r²SCAN+rVV10 gives Ba2La2GeSe3 [Pmma] a shear modulus μ of 30 GPa and a Young's modulus of elasticity of 75 GPa.